Computed values

Calculations on Ca2NI (R-3m) with r2SCAN+rVV10 yield a formation energy of -1.42 eV/atom. Calculations on Ti2TcSi6 (I4/mmm) with r2SCAN yield a density of 4.95 g cm⁻³, an energy relative to competing phases of 131 meV atom⁻¹, a cohesive energy (E_coh) of 5.26 eV/atom and a density of states at the Fermi energy of 0.46 per eV per atom. Calculations on GaCuSbI (R3m) with PBE yield a formation energy of -0.11 eV/atom. With r2SCAN, we obtain for BaSiN2 (Cmce) a CBM effective mass of 0.98 m_e. Calculations on AuTlO2 (Cmcm) with G0W0 with spin-orbit coupling yield a theoretical band gap of 2.26 eV. Calculations on ordered InSe0.75S0.25 (R3m) with an independent-particle absorption spectrum (r2SCAN+rVV10, shifted to HSE06's gap) yield a birefringence at 589 nm of 0.135, a RI at 589 nm of 2.94 and a theoretical optical absorption edge minus bandgap of 0.09 eV. Calculations on Al2GaRbTe5 (Cm) with r2SCAN, of the electrons alone yield a linear birefringence of 0.147 and an index of refraction of 2.552. Calculations on Y3Li2O5 (C2/m) with PBEsol yield a V/N of 12.4 Å³ per atom. Calculations on rock-salt PbTe (Fm-3m) (temperature: 600, bands: hse06, doping: 20) with Boltzmann transport at a constant relaxation time (r2SCAN's bands fitted to HSE06's, with spin-orbit coupling) yield a constant-relaxation-time thermoelectric power for 10²⁰ holes/cm³ at 600 K of 223 uV/K, a conductivity effective mass at a hole concentration of 10²⁰ cm⁻³ and 600 K of 0.16 m_e, a Fermi surface complexity factor at 600 K for a hole concentration of 10²⁰ cm⁻³ of 22.4, a p-type power factor maximised over carrier concentration at 600 K for a 10 fs scattering time of 139.9 μW/(cm K²), a maximum p-type power factor along the best axis at 600 K (τ = 10 fs) of 139.9 μW/(cm K²) and a p-type power factor anisotropy at 600 K (best-axis peak over worst-axis value at the same doping) of 1.0. Calculations on PtIrRa4 (R-3m) with r2SCAN yield a theoretical band gap of 0.00 eV. With r2SCAN+rVV10, we obtain for Sn2MgCaSr2 (P42/nmc) a total magnetic moment per atom of 0.00 μ_B/atom. Calculations on NbZrSi (I4/mmm) with r2SCAN yield a bulk modulus K of 156 GPa. Calculations on half-Heusler BiCoHf with r2SCAN+rVV10 yield a theoretical band gap of 1.13 eV. Calculations on TlNaSe (F-43m) with r2SCAN yield a formation energy of -0.66 eV/atom. Calculations on CsAlGeS4 (I222) with PBEsol yield a total magnetic moment per atom of 0.00 μ_B/atom. Calculations on SrTa2Cl12 (I-42d) (no spin) with r2SCAN+rVV10 yield a formation energy of -1.87 eV/atom.